Calculated properties

Calculations on an O atom (neighbours Ga at 1.85 Å (which has 3 O), Ga at 1.91 Å (5 O), Ga at 1.95 Å (5 O); 2.91 Å from the defect) at an O vacancy (charge +1; the missing O was bonded to 3 Ga; nearest metals Ga at 1.7 Å, Ga at 2.0 Å, Ga at 2.3 Å, Ga at 3.1 Å and Ga at 3.6 Å) in Ga₂O₃ (amorphous) with HSE06 on r2SCAN geometries (remark: not checked against measurements; a learned potential made the glass; this form is never the stable one in HSE06) yield a ¹⁷O Fermi contact term of -49.9 MHz, a ¹⁷O hyperfine coupling Axx (smallest-magnitude principal value) of -38.6 MHz, an oxygen-17 principal hyperfine parameter A of intermediate magnitude of -38.7 MHz and a principal ¹⁷O hyperfine coupling constant of largest magnitude of -72.4 MHz.

With DFT (r2SCAN), we obtain for an O atom (neighbours Ga at 1.86 Å (which has 4 O), Zn at 1.91 Å (4 O), Zn at 1.97 Å (4 O); 2.43 Å from the defect) at interstitial H (charge 0; as H on metal; nearest metals Zn at 1.8 Å, Zn at 2.7 Å, Ga at 3.0 Å, Ga at 3.3 Å and Ga at 3.3 Å) in InGaZnO₄ (amorphous) (remark: a learned potential made the glass; this form is never the stable one in HSE06) a ¹⁷O Fermi contact term of -53.9 MHz, a ¹⁷O hyperfine coupling Axx (smallest-magnitude principal value) of -34.9 MHz, an oxygen-17 principal hyperfine parameter A of intermediate magnitude of -35.5 MHz and a principal ¹⁷O hyperfine coupling constant of largest magnitude of -91.3 MHz.

With HSE06 on r2SCAN geometries, we obtain for an O atom (neighbours Zn at 2.01 Å (which has 4 O), Zn at 2.03 Å (4 O), Zn at 2.06 Å (5 O), In at 2.24 Å (4 O), Zn at 2.29 Å (5 O); 3.38 Å from the defect) at an O vacancy (charge +1; the missing O was bonded to 2 In and 2 Zn; nearest metals In at 1.8 Å, Zn at 2.3 Å, In at 2.6 Å, Zn at 3.2 Å and Zn at 3.3 Å) in amorphous indium-zinc oxide (1:3 In:Zn) (remark: not checked against measurements; a learned potential made the glass; it may ionize in a larger cell; this form is never the stable one in HSE06) a ¹⁷O Fermi contact term of -41.6 MHz, a ¹⁷O hyperfine coupling Axx (smallest-magnitude principal value) of -34.3 MHz, an oxygen-17 principal hyperfine parameter A of intermediate magnitude of -34.4 MHz and a principal ¹⁷O hyperfine coupling constant of largest magnitude of -56.1 MHz.

Calculations on an O atom (neighbours Ga at 1.84 Å (which has 4 O), In at 2.12 Å (4 O), In at 2.24 Å (6 O); 3.26 Å from the defect) at an O vacancy (charge +1; the missing O was bonded to 2 In and 1 Ga; nearest metals In at 1.7 Å, Ga at 1.8 Å, In at 2.5 Å, Ga at 2.9 Å and Zn at 3.0 Å) in non-crystalline In–Ga–Zn oxide with [In]:[Ga]:[Zn] = 2:3:1 with HSE06 on r2SCAN geometries (remark: not checked against measurements; a learned potential made the glass; this form is never the stable one in HSE06) yield a ¹⁷O Fermi contact term of -45.2 MHz, a ¹⁷O hyperfine coupling Axx (smallest-magnitude principal value) of -30.7 MHz, an oxygen-17 principal hyperfine parameter A of intermediate magnitude of -30.8 MHz and a principal ¹⁷O hyperfine coupling constant of largest magnitude of -74.2 MHz.

With DFT (r2SCAN), we obtain for an O atom (neighbours Ga at 1.84 Å (which has 5 O), Zn at 1.89 Å (4 O), Zn at 1.90 Å (3 O); 2.58 Å from the defect) at an O vacancy holding two H (charge +1; as two H on metals; the missing O was bonded to 2 Ga and 2 Zn; nearest metals Ga at 2.0 Å, Zn at 2.0 Å, Zn at 2.3 Å, Ga at 2.4 Å and Ga at 3.3 Å) in amorphous gallium-zinc oxide (5:1 Ga:Zn) (remark: a learned potential made the glass; this form is never the stable one in HSE06) a ¹⁷O Fermi contact term of -25.0 MHz, a ¹⁷O hyperfine coupling Axx (smallest-magnitude principal value) of -9.1 MHz, an oxygen-17 principal hyperfine parameter A of intermediate magnitude of -9.6 MHz and a principal ¹⁷O hyperfine coupling constant of largest magnitude of -56.3 MHz.

Calculations on an O atom (neighbours Ga at 1.84 Å (which has 4 O), Ga at 1.84 Å (3 O), Zn at 2.09 Å (5 O); 2.59 Å from the defect) at an O vacancy (charge +1; the missing O was bonded to 1 In, 1 Ga and 2 Zn; nearest metals Ga at 1.6 Å, Zn at 1.8 Å, In at 2.6 Å, Zn at 2.8 Å and Ga at 3.4 Å) in amorphous In-Ga-Zn oxide (In:Ga:Zn = 1:3:2) with HSE06 on r2SCAN geometries (remark: not checked against measurements; a learned potential made the glass; this form is never the stable one in HSE06) yield a ¹⁷O Fermi contact term of -31.8 MHz, a ¹⁷O hyperfine coupling Axx (smallest-magnitude principal value) of -19.7 MHz, an oxygen-17 principal hyperfine parameter A of intermediate magnitude of -20.2 MHz and a principal ¹⁷O hyperfine coupling constant of largest magnitude of -55.4 MHz.

Calculations on an O atom (neighbours Ga at 1.86 Å (which has 3 O), In at 2.10 Å (6 O), In at 2.18 Å (5 O); 3.17 Å from the defect) at an O vacancy holding one H (charge 0; as H on metal; the missing O was bonded to 1 In and 2 Ga; nearest metals Ga at 1.8 Å, Ga at 2.0 Å, In at 2.1 Å, Ga at 3.6 Å and Ga at 3.6 Å) in amorphous indium-gallium oxide (1:5 In:Ga) with HSE06 on r2SCAN geometries (remark: not checked against measurements; a learned potential made the glass; it may ionize in a larger cell; this form is never the stable one in HSE06) yield a ¹⁷O Fermi contact term of -67.1 MHz, a ¹⁷O hyperfine coupling Axx (smallest-magnitude principal value) of -51.1 MHz, an oxygen-17 principal hyperfine parameter A of intermediate magnitude of -52.4 MHz and a principal ¹⁷O hyperfine coupling constant of largest magnitude of -97.9 MHz.

With LAK on r2SCAN geometries, we obtain for an O atom (neighbours Ga at 1.88 Å (which has 3 O), Zn at 2.00 Å (4 O), Zn at 2.07 Å (5 O), Zn at 2.16 Å (4 O); 3.02 Å from the defect) at an O vacancy (charge +1; the missing O was bonded to 2 Ga and 1 Zn; nearest metals Ga at 1.7 Å, Ga at 1.8 Å, Zn at 2.6 Å, Zn at 3.2 Å and Ga at 3.3 Å) in non-crystalline In–Ga–Zn oxide with [In]:[Ga]:[Zn] = 1:3:6 (remark: not checked against measurements; a learned potential made the glass; this form is never the stable one in HSE06) a ¹⁷O Fermi contact term of -25.6 MHz, a ¹⁷O hyperfine coupling Axx (smallest-magnitude principal value) of -13.9 MHz, an oxygen-17 principal hyperfine parameter A of intermediate magnitude of -14.4 MHz and a principal ¹⁷O hyperfine coupling constant of largest magnitude of -48.5 MHz.

With LAK on r2SCAN geometries, we obtain for an O atom (neighbours Ga at 1.86 Å (which has 4 O), In at 2.07 Å (4 O), In at 2.08 Å (5 O); 1.92 Å from the defect) at an O vacancy (charge +1; the missing O was bonded to 4 In; nearest metals In at 2.2 Å, In at 2.3 Å, In at 2.3 Å, Ga at 3.3 Å and Ga at 3.6 Å) in amorphous indium-gallium oxide (1:2 In:Ga) (remark: not checked against measurements; a learned potential made the glass; it may ionize in a larger cell; this form is never the stable one in HSE06) a ¹⁷O Fermi contact term of -111 MHz, a ¹⁷O hyperfine coupling Axx (smallest-magnitude principal value) of -102 MHz, an oxygen-17 principal hyperfine parameter A of intermediate magnitude of -103 MHz and a principal ¹⁷O hyperfine coupling constant of largest magnitude of -126 MHz.

Calculations on an O atom (neighbours Zn at 1.91 Å (which has 2 O), Zn at 2.00 Å (4 O), Zn at 2.03 Å (5 O), Zn at 2.05 Å (4 O); 3.24 Å from the defect) at an O vacancy holding one H (charge 0; as H on metal; the missing O was bonded to 2 Ga and 2 Zn; nearest metals Zn at 1.9 Å, Ga at 2.1 Å, Ga at 2.1 Å, Zn at 2.3 Å and Zn at 3.2 Å) in amorphous gallium-zinc oxide (1:1 Ga:Zn) with LAK on r2SCAN geometries (remark: not checked against measurements; a learned potential made the glass; this form is never the stable one in HSE06) yield a ¹⁷O Fermi contact term of -39.6 MHz, a ¹⁷O hyperfine coupling Axx (smallest-magnitude principal value) of -27.7 MHz, an oxygen-17 principal hyperfine parameter A of intermediate magnitude of -28.0 MHz and a principal ¹⁷O hyperfine coupling constant of largest magnitude of -63.0 MHz.

Calculations on an O atom (neighbours Ga at 1.86 Å (which has 4 O), In at 2.22 Å (5 O), In at 2.24 Å (6 O); 2.43 Å from the defect) at an O vacancy (charge +1; the missing O was bonded to 2 In and 2 Ga; nearest metals In at 1.8 Å, Ga at 2.0 Å, In at 2.3 Å, Ga at 2.8 Å and Ga at 3.4 Å) in amorphous indium-gallium oxide (2:1 In:Ga) with LAK on r2SCAN geometries (remark: not checked against measurements; a learned potential made the glass; it may ionize in a larger cell; this form is never the stable one in HSE06) yield a ¹⁷O Fermi contact term of -85.0 MHz, a ¹⁷O hyperfine coupling Axx (smallest-magnitude principal value) of -74.0 MHz, an oxygen-17 principal hyperfine parameter A of intermediate magnitude of -74.0 MHz and a principal ¹⁷O hyperfine coupling constant of largest magnitude of -106 MHz.

Calculations on an O atom (neighbours Zn at 1.94 Å (which has 3 O), Zn at 1.99 Å (3 O), In at 2.25 Å (6 O), In at 2.26 Å (5 O); 2.8 Å from the defect) at an O vacancy (charge +1; the missing O was bonded to 1 In, 1 Ga and 2 Zn; nearest metals Zn at 1.7 Å, Zn at 2.0 Å, In at 2.3 Å, Ga at 2.9 Å and Ga at 3.7 Å) in amorphous In-Ga-Zn oxide (In:Ga:Zn = 1:1:2) with HSE06 on r2SCAN geometries (remark: not checked against measurements; a learned potential made the glass; this form is never the stable one in HSE06) yield a ¹⁷O Fermi contact term of -55.4 MHz, a ¹⁷O hyperfine coupling Axx (smallest-magnitude principal value) of -44.3 MHz, an oxygen-17 principal hyperfine parameter A of intermediate magnitude of -44.6 MHz and a principal ¹⁷O hyperfine coupling constant of largest magnitude of -77.4 MHz.

With LAK on r2SCAN geometries, we obtain for an O atom (neighbours Zn at 1.91 Å (which has 3 O), Zn at 1.98 Å (4 O), Zn at 1.98 Å (4 O), Zn at 2.07 Å (4 O); 3.52 Å from the defect) at an O vacancy (charge +1; the missing O was bonded to 1 In and 2 Zn; nearest metals Zn at 1.9 Å, Zn at 1.9 Å, In at 2.3 Å, Zn at 2.8 Å and Zn at 3.1 Å) in non-crystalline In–Ga–Zn oxide with [In]:[Ga]:[Zn] = 5:1:6 (remark: not checked against measurements; a learned potential made the glass; it may ionize in a larger cell; this form is never the stable one in HSE06) a ¹⁷O Fermi contact term of -28.2 MHz, a ¹⁷O hyperfine coupling Axx (smallest-magnitude principal value) of -21.9 MHz, an oxygen-17 principal hyperfine parameter A of intermediate magnitude of -22.0 MHz and a principal ¹⁷O hyperfine coupling constant of largest magnitude of -40.6 MHz.

With DFT (r2SCAN), we obtain for an O atom (neighbours Ga at 1.84 Å (which has 4 O), Ga at 1.87 Å (4 O), Ga at 2.13 Å (4 O); 4.8 Å from the defect) at an O vacancy holding one H (charge 0; as H on metal; the missing O was bonded to 3 Ga; nearest metals Ga at 1.5 Å, Ga at 2.0 Å, Ga at 2.7 Å, Zn at 2.8 Å and Zn at 3.4 Å) in amorphous gallium-zinc oxide (2:1 Ga:Zn) (remark: not checked against measurements; a learned potential made the glass; this form is never the stable one in HSE06) a ¹⁷O Fermi contact term of -155 MHz, a ¹⁷O hyperfine coupling Axx (smallest-magnitude principal value) of -143 MHz, an oxygen-17 principal hyperfine parameter A of intermediate magnitude of -143 MHz and a principal ¹⁷O hyperfine coupling constant of largest magnitude of -179 MHz.

With HSE06 on r2SCAN geometries, we obtain for an O atom (neighbours Ga at 1.86 Å (which has 3 O), Ga at 1.99 Å (6 O), In at 2.11 Å (6 O), In at 2.57 Å (5 O); 2.87 Å from the defect) at an O vacancy holding one H (charge 0; as H on metal; the missing O was bonded to 2 Ga and 1 Zn; nearest metals Ga at 1.6 Å, Zn at 2.1 Å, Ga at 2.3 Å, Ga at 3.1 Å and Zn at 3.1 Å) in non-crystalline In–Ga–Zn oxide with [In]:[Ga]:[Zn] = 1:2:1 (remark: not checked against measurements; a learned potential made the glass; this form is never the stable one in HSE06) a ¹⁷O Fermi contact term of -38.7 MHz, a ¹⁷O hyperfine coupling Axx (smallest-magnitude principal value) of -27.1 MHz, an oxygen-17 principal hyperfine parameter A of intermediate magnitude of -27.2 MHz and a principal ¹⁷O hyperfine coupling constant of largest magnitude of -61.8 MHz.